Q: What does ωB97X-D3(BJ) give for gaseous OsBr (name: osmium monobromide)?
A: The distance between the osmium and bromine atoms is 2.295 Å.

Task: estimate the ωB97X-D3(BJ) result for gaseous OsBr2⁻ (quartet, anion of: osmium dibromide).
Answer: center-to-ligand Os-Br separation 2.414 Å and ∠Br–Os–Br 180 degrees